Relaxed structures from a DFT study of these cases:
- (cyclopentadienyl)tris(dimethylamido)hafnium adsorbed on amorphous InGaZnO4 with 6.9 OH per nm²
- the reaction O-H* + HfCp(NMe2)3 → O-Hf(NMe2)3* + CpH (HfCp(NMe2)3 = (cyclopentadienyl)tris(dimethylamido)hafnium) on amorphous InGaZnO4 with 6.9 OH per nm²
- the reaction O-H* + HfCp(NMe2)3 → O-Hf(C5H5)(NMe2)2* + HNMe2 (HfCp(NMe2)3 = (cyclopentadienyl)tris(dimethylamido)hafnium) on amorphous InGaZnO4 with 6.9 OH per nm²
- the reaction HfCp(NMe2)3 → Hf(C5H5)(NMe2)2* + NMe2* (with further changes of bonds; HfCp(NMe2)3 = (cyclopentadienyl)tris(dimethylamido)hafnium) on amorphous InGaZnO4 with 6.9 OH per nm²

They can include metastable forms and reference structures, such as a clean host or a free molecule. Learned potentials proposed many of the starting structures, and made any amorphous part.

A slab (C9Ga12H30HfIn12N2O55Zn12), relaxed in r2SCAN+rVV10 with the first 49 atoms held:
133
Lattice="10.829 0 0 0.3179 10.7511 0 0 0 35" pbc="T T F"
H 6.159 1.301 6.038
H 9.985 6.903 6
O 6.706 1.677 6.732
H 1.832 8.44 6.737
O 10.09 6.826 6.95
O 8.868 9.608 7.05
H 6.772 5.285 7.134
O 2.513 8.651 7.381
H 3.297 10.146 7.561
Zn 3.717 7.121 7.902
Zn 6.086 3.032 8.03
O 6.423 4.947 7.963
O 2.601 5.678 8.016
In 7.698 0.346 8.124
Zn 0.766 6.134 8.088
Ga 9.493 8.29 8.071
O 3.888 10.652 8.162
O 5.386 7.717 8.442
O 4.489 2.702 9.114
O 0.259 7.92 9.051
O 1.716 3.176 9.243
Zn 1.709 9.127 9.236
Ga 4.83 9.322 9.173
O 7.258 2.042 9.269
In 2.622 1.39 9.402
H 9.552 5.044 9.396
O 10.501 5.272 9.447
O 8.415 7.617 9.45
O 6.345 10.305 9.376
In 3.377 4.463 9.578
In 6.727 6.307 9.645
O 9.246 10.39 9.787
O 0.994 0.127 9.881
O 3.435 8.628 10.243
In 5.629 1.426 10.6
O 8.09 4.944 10.619
O 4.987 5.459 10.582
Ga 10.218 0.599 10.681
O 9.913 2.411 10.734
Zn 8.079 2.971 10.749
In 10.23 7.105 10.838
In 7.68 9.351 10.783
In 0.573 3.853 10.89
O 3.678 0.929 11.12
O 2.184 5.177 11.183
Zn 4.381 7.154 11.381
O 6.286 7.765 11.385
O 6.467 2.804 11.964
Zn 2.419 8.978 11.968
O 0.558 8.512 11.883
O 6.585 0.073 11.971
O 1.529 2.362 12.128
O 10.4 5.545 12.211
Zn 5.675 4.566 12.282
Ga 8.678 4.983 12.434
O 9.963 0.352 12.528
O 8.759 8.316 12.482
Ga 2.891 1.188 12.863
O 3.315 7.32 12.91
Ga 7.096 7.534 13.062
Ga 10.281 9.347 13.093
O 8.919 3.341 13.242
O 7.18 5.713 13.217
In 2.309 5.425 13.271
O 3.053 10.105 13.321
In 10.752 2.195 13.478
In 6.56 1.254 13.602
O 4.237 4.551 13.602
O 4.458 1.616 13.875
O 6.03 8.409 14.242
Zn 4.115 8.623 14.159
O 1.635 1.336 14.461
O 0.972 4.062 14.54
Ga 4.721 3.215 14.743
O 1.362 6.566 14.832
O 10.797 9.609 14.845
O 6.599 2.95 14.975
O 7.755 10.731 15.04
Ga 8.395 3.404 15.053
Zn 1.906 10.298 15.202
H 1.868 7.278 15.276
O 9.701 2.115 15.438
Zn 9.217 0.306 15.72
O 9.096 4.984 15.666
H 4.394 5.946 15.656
O 2.92 8.695 15.737
Ga 6.94 9.196 15.658
Ga 0.226 5.346 15.762
H 6.03 5.426 16.037
O 8.288 7.991 15.975
In 1.611 2.574 16.102
O 3.671 3.207 16.277
Zn 10.292 8.481 16.338
C 5.161 5.959 16.442
H 3.477 8.844 16.515
H 5.438 7.005 16.617
Ga 8.627 6.391 16.82
H 3.965 3.931 16.923
O 5.623 9.421 16.898
O 1.501 0.689 17.032
O 10.468 6.713 16.983
H 6.763 1.22 17.148
O 0.876 4.2 17.208
H 5.552 10.333 17.194
H 2.72 6.045 17.257
O 10.069 10.16 17.39
H 0.695 0.454 17.516
H 5.294 1.99 17.748
N 4.663 5.325 17.676
H 8.999 2.21 17.82
C 6.339 1.782 17.994
H 0.293 4.141 17.969
C 3.444 6.026 18.079
H 9.42 10.12 18.098
N 7.07 3.01 18.218
O 7.686 5.979 18.276
H 3.652 7.07 18.352
C 8.441 2.732 18.612
H 8.972 3.666 18.827
H 6.362 1.124 18.881
Hf 6.307 4.798 18.874
H 2.968 5.529 18.923
H 8.49 2.105 19.519
H 3.77 3.887 20.621
H 4.307 6.523 20.701
C 4.732 4.335 20.825
C 5.015 5.725 20.863
H 6.053 2.565 21.107
C 5.932 3.637 21.081
C 6.388 5.885 21.14
H 6.919 6.822 21.203
C 6.961 4.595 21.262
H 8.001 4.38 21.457

A slab (C9Ga12H30HfIn12N2O55Zn12), relaxed in r2SCAN+rVV10 with the first 49 atoms held:
133
Lattice="10.829 0 0 0.3179 10.7511 0 0 0 35" pbc="T T F"
H 6.159 1.301 6.038
H 9.985 6.903 6
O 6.706 1.677 6.732
H 1.832 8.44 6.737
O 10.09 6.826 6.95
O 8.868 9.608 7.05
H 6.772 5.285 7.134
O 2.513 8.651 7.381
H 3.297 10.146 7.561
Zn 3.717 7.121 7.902
Zn 6.086 3.032 8.03
O 6.423 4.947 7.963
O 2.601 5.678 8.016
In 7.698 0.346 8.124
Zn 0.766 6.134 8.088
Ga 9.493 8.29 8.071
O 3.888 10.652 8.162
O 5.386 7.717 8.442
O 4.489 2.702 9.114
O 0.259 7.92 9.051
O 1.716 3.176 9.243
Zn 1.709 9.127 9.236
Ga 4.83 9.322 9.173
O 7.258 2.042 9.269
In 2.622 1.39 9.402
H 9.552 5.044 9.396
O 10.501 5.272 9.447
O 8.415 7.617 9.45
O 6.345 10.305 9.376
In 3.377 4.463 9.578
In 6.727 6.307 9.645
O 9.246 10.39 9.787
O 0.994 0.127 9.881
O 3.435 8.628 10.243
In 5.629 1.426 10.6
O 8.09 4.944 10.619
O 4.987 5.459 10.582
Ga 10.218 0.599 10.681
O 9.913 2.411 10.734
Zn 8.079 2.971 10.749
In 10.23 7.105 10.838
In 7.68 9.351 10.783
In 0.573 3.853 10.89
O 3.678 0.929 11.12
O 2.184 5.177 11.183
Zn 4.381 7.154 11.381
O 6.286 7.765 11.385
O 6.467 2.804 11.964
Zn 2.419 8.978 11.968
O 0.557 8.503 11.894
O 6.576 0.07 11.976
O 1.535 2.351 12.12
O 10.407 5.54 12.208
Zn 5.679 4.573 12.289
Ga 8.688 4.984 12.443
O 9.975 0.337 12.529
O 8.751 8.322 12.487
Ga 2.893 1.193 12.866
O 3.302 7.324 12.902
O 8.905 3.273 13.139
Ga 7.086 7.545 13.069
Ga 10.279 9.337 13.105
O 7.181 5.721 13.209
In 2.327 5.434 13.273
O 3.038 10.111 13.326
In 10.759 2.176 13.46
In 6.529 1.272 13.592
O 4.277 4.623 13.66
O 4.441 1.672 13.885
O 5.985 8.441 14.213
Zn 4.075 8.62 14.161
O 1.624 1.33 14.467
O 1.056 4.065 14.512
Ga 4.737 3.266 14.78
O 1.315 6.617 14.811
Ga 8.402 3.387 14.946
O 10.763 9.599 14.872
O 6.61 2.963 14.99
O 7.394 0.039 15.064
O 9.181 5.025 15.244
Zn 1.862 10.298 15.213
H 1.836 7.296 15.288
O 9.692 2.128 15.422
Ga 6.892 9.242 15.613
Zn 9.192 0.325 15.733
Ga 0.214 5.351 15.679
O 8.232 8.003 15.801
O 2.902 8.707 15.753
In 1.655 2.591 16.088
O 3.714 3.189 16.328
Zn 10.191 8.442 16.34
Ga 8.469 6.296 16.402
H 3.446 8.851 16.539
H 4.466 6.475 16.932
O 10.253 6.634 16.931
O 1.479 0.713 17.036
O 5.688 9.434 16.969
H 4.003 3.805 17.094
O 0.805 4.212 17.138
H 2.828 5.821 17.096
O 7.17 5.413 17.246
H 5.524 10.365 17.15
H 6.516 2.733 17.398
O 9.969 10.114 17.393
H 0.683 0.51 17.547
C 3.74 6.079 17.648
H 0.243 4.201 17.917
H 9.306 10.087 18.089
H 7.819 1.829 18.178
C 6.807 2.243 18.332
N 4.294 4.908 18.333
H 3.475 6.886 18.348
H 6.122 1.394 18.481
H 2.44 4.03 18.87
Hf 6.313 5.067 18.921
H 6.283 8.188 18.942
C 3.367 4.384 19.334
N 6.764 3.156 19.465
H 8.684 7.077 19.47
C 6.492 7.435 19.694
H 3.826 3.545 19.863
C 7.75 6.844 19.964
H 3.083 5.146 20.076
C 5.535 6.816 20.536
H 8.144 2.062 20.635
H 4.481 7.045 20.567
C 7.122 2.471 20.684
H 6.45 1.622 20.875
C 7.569 5.857 20.961
C 6.198 5.843 21.32
H 8.341 5.223 21.371
H 7.067 3.14 21.542
H 5.737 5.194 22.05

A slab (C6Ga12H31HfIn12N3O55Zn12), relaxed in r2SCAN+rVV10 with the first 49 atoms held:
132
Lattice="10.829 0 0 0.3179 10.7511 0 0 0 35" pbc="T T F"
H 6.159 1.301 6.038
H 9.985 6.903 6
O 6.706 1.677 6.732
H 1.832 8.44 6.737
O 10.09 6.826 6.95
O 8.868 9.608 7.05
H 6.772 5.285 7.134
O 2.513 8.651 7.381
H 3.297 10.146 7.561
Zn 3.717 7.121 7.902
Zn 6.086 3.032 8.03
O 6.423 4.947 7.963
O 2.601 5.678 8.016
In 7.698 0.346 8.124
Zn 0.766 6.134 8.088
Ga 9.493 8.29 8.071
O 3.888 10.652 8.162
O 5.386 7.717 8.442
O 4.489 2.702 9.114
O 0.259 7.92 9.051
O 1.716 3.176 9.243
Zn 1.709 9.127 9.236
Ga 4.83 9.322 9.173
O 7.258 2.042 9.269
In 2.622 1.39 9.402
H 9.552 5.044 9.396
O 10.501 5.272 9.447
O 8.415 7.617 9.45
O 6.345 10.305 9.376
In 3.377 4.463 9.578
In 6.727 6.307 9.645
O 9.246 10.39 9.787
O 0.994 0.127 9.881
O 3.435 8.628 10.243
In 5.629 1.426 10.6
O 8.09 4.944 10.619
O 4.987 5.459 10.582
Ga 10.218 0.599 10.681
O 9.913 2.411 10.734
Zn 8.079 2.971 10.749
In 10.23 7.105 10.838
In 7.68 9.351 10.783
In 0.573 3.853 10.89
O 3.678 0.929 11.12
O 2.184 5.177 11.183
Zn 4.381 7.154 11.381
O 6.286 7.765 11.385
O 6.467 2.804 11.964
Zn 2.419 8.978 11.968
O 0.555 8.514 11.879
O 6.565 0.063 11.972
O 1.538 2.341 12.111
O 10.393 5.545 12.204
Zn 5.67 4.56 12.284
Ga 8.675 4.987 12.428
O 9.971 0.337 12.529
O 8.753 8.321 12.48
Ga 2.889 1.198 12.883
O 3.315 7.329 12.904
Ga 7.092 7.554 13.062
Ga 10.283 9.333 13.107
O 8.917 3.322 13.196
O 7.186 5.728 13.223
In 2.332 5.43 13.262
O 3.024 10.12 13.33
In 10.76 2.174 13.449
In 6.513 1.225 13.611
O 4.297 4.636 13.684
O 4.438 1.682 13.895
O 5.986 8.41 14.231
Zn 4.072 8.634 14.174
O 0.947 4.068 14.445
O 1.622 1.357 14.502
O 1.247 6.624 14.684
Ga 4.758 3.267 14.806
O 10.744 9.551 14.879
O 6.614 2.865 15.019
Ga 8.395 3.354 14.988
O 7.753 10.701 15.019
H 1.747 7.298 15.188
Zn 1.834 10.313 15.24
H 5.876 5.889 15.289
O 9.71 2.091 15.42
O 9.064 4.947 15.617
Ga 0.18 5.359 15.622
Ga 6.928 9.18 15.635
Zn 9.215 0.282 15.725
O 2.878 8.71 15.739
O 8.215 7.866 15.845
In 1.447 2.619 16.137
O 6.154 5.621 16.174
O 3.596 3.233 16.282
Zn 10.107 8.357 16.332
Ga 7.884 6.158 16.449
H 3.39 8.801 16.553
H 3.721 4.007 16.845
O 1.366 0.706 17.034
O 10.566 6.657 16.971
O 5.762 9.406 17.009
O 0.726 4.276 17.163
H 5.625 10.339 17.201
O 9.873 10.038 17.388
H 0.616 0.477 17.598
H 9.293 2.596 17.839
H 9.167 10.046 18.04
H 7.204 4.048 18.341
N 8.223 5.904 18.371
Hf 10.431 5.268 18.543
H 2.165 6.729 18.467
H 6.202 5.419 18.821
H 8.907 7.868 18.785
C 9.371 2.418 18.918
C 7.201 4.981 18.905
H 7.14 7.69 18.852
H 9.996 1.52 19.047
C 8.094 7.199 19.077
H 8.365 2.16 19.292
C 1.869 7.039 19.472
H 1.751 8.132 19.455
N 9.94 3.559 19.6
N 0.637 6.381 19.867
H 7.408 4.747 19.954
H 2.694 6.802 20.158
H 8.15 7.047 20.161
C 10.113 3.268 21.006
H 10.723 2.363 21.154
C 11.022 6.779 21.183
H 10.872 7.868 21.245
H 10.072 6.301 21.439
H 9.151 3.088 21.514
H 10.618 4.088 21.517
H 0.919 6.502 21.962

A slab (C6Ga12H31HfIn12N3O55Zn12), relaxed in r2SCAN+rVV10 with the first 49 atoms held:
132
Lattice="10.829 0 0 0.3179 10.7511 0 0 0 35" pbc="T T F"
H 6.159 1.301 6.038
H 9.985 6.903 6
O 6.706 1.677 6.732
H 1.832 8.44 6.737
O 10.09 6.826 6.95
O 8.868 9.608 7.05
H 6.772 5.285 7.134
O 2.513 8.651 7.381
H 3.297 10.146 7.561
Zn 3.717 7.121 7.902
Zn 6.086 3.032 8.03
O 6.423 4.947 7.963
O 2.601 5.678 8.016
In 7.698 0.346 8.124
Zn 0.766 6.134 8.088
Ga 9.493 8.29 8.071
O 3.888 10.652 8.162
O 5.386 7.717 8.442
O 4.489 2.702 9.114
O 0.259 7.92 9.051
O 1.716 3.176 9.243
Zn 1.709 9.127 9.236
Ga 4.83 9.322 9.173
O 7.258 2.042 9.269
In 2.622 1.39 9.402
H 9.552 5.044 9.396
O 10.501 5.272 9.447
O 8.415 7.617 9.45
O 6.345 10.305 9.376
In 3.377 4.463 9.578
In 6.727 6.307 9.645
O 9.246 10.39 9.787
O 0.994 0.127 9.881
O 3.435 8.628 10.243
In 5.629 1.426 10.6
O 8.09 4.944 10.619
O 4.987 5.459 10.582
Ga 10.218 0.599 10.681
O 9.913 2.411 10.734
Zn 8.079 2.971 10.749
In 10.23 7.105 10.838
In 7.68 9.351 10.783
In 0.573 3.853 10.89
O 3.678 0.929 11.12
O 2.184 5.177 11.183
Zn 4.381 7.154 11.381
O 6.286 7.765 11.385
O 6.467 2.804 11.964
Zn 2.419 8.978 11.968
O 0.556 8.508 11.88
O 6.564 0.065 11.962
O 1.525 2.364 12.148
O 10.387 5.551 12.198
Zn 5.718 4.563 12.265
Ga 8.679 4.984 12.448
O 9.974 0.352 12.532
O 8.751 8.326 12.461
Ga 2.874 1.21 12.884
O 3.282 7.336 12.891
Ga 7.103 7.557 13.073
Ga 10.266 9.346 13.079
O 7.201 5.736 13.245
O 8.929 3.384 13.336
In 2.441 5.388 13.275
O 2.966 10.136 13.329
In 10.741 2.204 13.477
In 6.476 1.192 13.615
O 4.355 4.578 13.632
O 4.405 1.665 13.899
Zn 4.065 8.671 14.127
O 5.956 8.481 14.15
O 0.984 4.203 14.424
O 1.576 1.343 14.523
Ga 4.751 3.255 14.83
O 10.742 9.427 14.853
O 6.571 2.768 15.03
O 7.8 10.654 14.977
Ga 8.356 3.255 15.12
H 5.355 5.908 15.234
Zn 1.805 10.242 15.21
O 2.35 6.239 15.337
O 9.738 2.019 15.44
H 2.538 7.174 15.603
Ga 6.914 9.174 15.579
Zn 9.255 0.208 15.741
O 8.059 7.702 15.665
Ga 0.81 5.391 15.844
O 3.018 8.776 15.777
O 5.711 5.556 16.06
In 1.417 2.472 16.216
O 8.586 4.666 16.207
Zn 9.949 8.168 16.2
O 3.544 3.211 16.269
Ga 7.417 6.112 16.406
H 3.609 8.984 16.515
H 3.618 4.043 16.757
O 10.517 6.477 16.793
O 1.353 0.538 17.031
O 5.759 9.385 16.963
O 0.726 4.103 17.229
O 9.802 9.82 17.307
H 5.779 10.28 17.315
H 7.219 2.842 17.59
H 0.665 0.272 17.653
H 8.112 1.333 17.819
H 9.136 9.859 17.998
Hf 9.766 4.846 18.077
C 7.834 2.289 18.302
N 7.817 6.135 18.319
H 6.409 4.566 18.553
H 9.039 7.834 18.592
N 8.995 3.039 18.706
H 7.29 8.155 18.768
H 1.153 6.711 18.943
C 6.708 5.489 19.046
C 8.093 7.43 18.954
H 10.125 1.3 19.133
H 5.832 6.147 19.087
H 7.194 2.028 19.161
C 9.81 2.245 19.608
H 10.712 2.786 19.905
N 10.501 5.533 19.864
C 0.747 6.503 19.935
H 8.199 7.296 20.035
H 7.012 5.25 20.071
H 0.406 7.461 20.362
H 9.263 1.973 20.524
H 1.571 6.143 20.57
H 9.151 4.537 21.125
C 9.97 5.257 21.18
H 9.586 6.169 21.667
H 10.739 4.843 21.849

A slab (Ga12H14In12O55Zn12), relaxed in r2SCAN+rVV10 with the first 49 atoms held:
105
Lattice="10.829 0 0 0.3179 10.7511 0 0 0 35" pbc="T T F"
H 6.159 1.301 6.038
H 9.985 6.903 6
O 6.706 1.677 6.732
H 1.832 8.44 6.737
O 10.09 6.826 6.95
O 8.868 9.608 7.05
H 6.772 5.285 7.134
O 2.513 8.651 7.381
H 3.297 10.146 7.561
Zn 3.717 7.121 7.902
Zn 6.086 3.032 8.03
O 6.423 4.947 7.963
O 2.601 5.678 8.016
In 7.698 0.346 8.124
Zn 0.766 6.134 8.088
Ga 9.493 8.29 8.071
O 3.888 10.652 8.162
O 5.386 7.717 8.442
O 4.489 2.702 9.114
O 0.259 7.92 9.051
O 1.716 3.176 9.243
Zn 1.709 9.127 9.236
Ga 4.83 9.322 9.173
O 7.258 2.042 9.269
In 2.622 1.39 9.402
H 9.552 5.044 9.396
O 10.501 5.272 9.447
O 8.415 7.617 9.45
O 6.345 10.305 9.376
In 3.377 4.463 9.578
In 6.727 6.307 9.645
O 9.246 10.39 9.787
O 0.994 0.127 9.881
O 3.435 8.628 10.243
In 5.629 1.426 10.6
O 8.09 4.944 10.619
O 4.987 5.459 10.582
Ga 10.218 0.599 10.681
O 9.913 2.411 10.734
Zn 8.079 2.971 10.749
In 10.23 7.105 10.838
In 7.68 9.351 10.783
In 0.573 3.853 10.89
O 3.678 0.929 11.12
O 2.184 5.177 11.183
Zn 4.381 7.154 11.381
O 6.286 7.765 11.385
O 6.467 2.804 11.964
Zn 2.419 8.978 11.968
O 0.567 8.503 11.88
O 6.587 0.077 11.971
O 1.538 2.359 12.115
O 10.401 5.538 12.213
Zn 5.676 4.577 12.29
Ga 8.68 4.978 12.436
O 8.771 8.319 12.436
O 9.963 0.343 12.522
Ga 2.893 1.193 12.863
O 3.296 7.317 12.902
Ga 7.123 7.545 13.085
Ga 10.28 9.336 13.08
O 8.907 3.296 13.19
O 7.185 5.717 13.214
In 2.301 5.43 13.278
O 3.046 10.109 13.325
In 10.753 2.177 13.443
In 6.53 1.257 13.598
O 4.26 4.611 13.656
O 4.443 1.652 13.884
Zn 4.097 8.611 14.147
O 5.999 8.49 14.177
O 1.632 1.338 14.452
O 0.961 4.065 14.527
Ga 4.732 3.247 14.76
O 1.326 6.589 14.835
O 10.811 9.621 14.823
O 6.597 2.937 15.009
Ga 8.397 3.348 14.994
O 7.418 0.037 15.068
Zn 1.894 10.295 15.18
H 1.862 7.274 15.289
O 9.734 2.104 15.435
O 8.368 7.918 15.431
O 9.113 4.924 15.541
Ga 7.018 9.175 15.559
Zn 9.223 0.303 15.725
Ga 0.197 5.354 15.747
O 2.915 8.69 15.734
In 1.505 2.567 16.089
Zn 10.268 8.411 16.224
O 3.62 3.194 16.27
Ga 8.457 6.382 16.479
H 3.396 8.768 16.565
H 3.695 3.964 16.846
O 10.28 6.673 16.94
O 1.422 0.683 17.012
O 6.03 9.055 17.08
O 0.961 4.284 17.184
O 9.956 10.033 17.343
H 0.646 0.438 17.534
O 7.047 6.083 17.528
H 5.986 9.875 17.579
H 6.569 6.914 17.657
H 0.489 4.333 18.02
H 9.314 9.962 18.053

A slab (C11Ga12H37HfIn12N3O55Zn12), relaxed in r2SCAN+rVV10 with the first 49 atoms held:
143
Lattice="10.829 0 0 0.3179 10.7511 0 0 0 35" pbc="T T F"
H 6.159 1.301 6.038
H 9.985 6.903 6
O 6.706 1.677 6.732
H 1.832 8.44 6.737
O 10.09 6.826 6.95
O 8.868 9.608 7.05
H 6.772 5.285 7.134
O 2.513 8.651 7.381
H 3.297 10.146 7.561
Zn 3.717 7.121 7.902
Zn 6.086 3.032 8.03
O 6.423 4.947 7.963
O 2.601 5.678 8.016
In 7.698 0.346 8.124
Zn 0.766 6.134 8.088
Ga 9.493 8.29 8.071
O 3.888 10.652 8.162
O 5.386 7.717 8.442
O 4.489 2.702 9.114
O 0.259 7.92 9.051
O 1.716 3.176 9.243
Zn 1.709 9.127 9.236
Ga 4.83 9.322 9.173
O 7.258 2.042 9.269
In 2.622 1.39 9.402
H 9.552 5.044 9.396
O 10.501 5.272 9.447
O 8.415 7.617 9.45
O 6.345 10.305 9.376
In 3.377 4.463 9.578
In 6.727 6.307 9.645
O 9.246 10.39 9.787
O 0.994 0.127 9.881
O 3.435 8.628 10.243
In 5.629 1.426 10.6
O 8.09 4.944 10.619
O 4.987 5.459 10.582
Ga 10.218 0.599 10.681
O 9.913 2.411 10.734
Zn 8.079 2.971 10.749
In 10.23 7.105 10.838
In 7.68 9.351 10.783
In 0.573 3.853 10.89
O 3.678 0.929 11.12
O 2.184 5.177 11.183
Zn 4.381 7.154 11.381
O 6.286 7.765 11.385
O 6.467 2.804 11.964
Zn 2.419 8.978 11.968
O 0.549 8.521 11.885
O 6.567 0.061 11.985
O 1.531 2.303 12.074
O 10.388 5.553 12.196
Zn 5.669 4.562 12.294
Ga 8.675 4.993 12.429
O 9.953 0.353 12.527
O 8.739 8.319 12.505
Ga 2.882 1.187 12.865
O 3.33 7.334 12.91
Ga 7.075 7.528 13.061
Ga 10.268 9.352 13.097
O 8.891 3.318 13.178
O 7.169 5.707 13.212
In 2.326 5.428 13.26
O 3.046 10.111 13.323
In 10.762 2.213 13.439
In 6.543 1.236 13.622
O 4.283 4.61 13.687
O 4.45 1.631 13.889
Zn 4.112 8.636 14.167
O 0.947 4.085 14.344
O 6.034 8.312 14.333
O 1.621 1.362 14.477
O 1.332 6.601 14.748
Ga 4.703 3.217 14.778
O 10.724 9.607 14.865
O 6.596 2.927 15.047
Ga 8.396 3.418 14.977
O 7.724 10.666 15.055
H 1.798 7.316 15.22
Zn 1.842 10.318 15.208
O 9.684 2.129 15.406
O 9.076 5.031 15.503
Zn 9.181 0.338 15.713
Ga 0.248 5.335 15.668
O 2.916 8.753 15.736
Ga 6.913 9.151 15.744
In 1.447 2.595 16.125
O 3.627 3.161 16.303
H 6.306 5.654 16.42
O 8.128 7.954 16.436
Zn 10.134 8.511 16.369
H 3.466 8.973 16.501
H 2.701 6 16.779
H 5.345 10.552 16.807
Ga 8.651 6.188 16.909
O 10.458 6.753 16.878
O 5.54 9.612 16.878
O 1.404 0.663 17.02
H 3.734 3.873 16.966
O 0.737 4.217 17.077
H 4.174 6.907 17.126
O 6.762 5.565 17.268
O 9.954 10.203 17.424
H 0.619 0.426 17.533
C 3.321 6.391 17.59
H 8.269 3.199 17.78
H 10.242 4.638 17.859
H 5.62 3.052 18.039
H 2.724 7.146 18.12
H 9.228 10.133 18.05
N 9.372 4.877 18.425
N 3.778 5.323 18.47
C 8.779 3.557 18.676
H 1.865 4.482 18.728
H 5.796 8.625 18.674
H 9.568 2.838 18.925
H 6.45 1.956 19.138
C 5.631 2.687 19.073
Hf 5.694 5.537 19.064
H 4.684 2.156 19.237
C 2.718 4.81 19.331
H 10.439 6.378 19.413
H 8.059 3.608 19.492
C 5.892 7.958 19.526
H 8.081 7.569 19.607
C 9.932 5.446 19.659
H 3.098 3.981 19.931
N 5.814 3.773 20.033
H 2.366 5.597 20.018
C 7.095 7.389 20.012
H 10.663 4.755 20.093
H 3.786 7.718 20.208
C 4.831 7.475 20.331
H 9.149 5.624 20.394
C 6.776 6.55 21.107
C 5.374 6.603 21.302
H 6.866 2.602 21.436
C 5.981 3.253 21.367
H 5.116 2.644 21.666
H 7.469 5.968 21.694
H 4.815 6.06 22.049
H 6.095 4.058 22.091
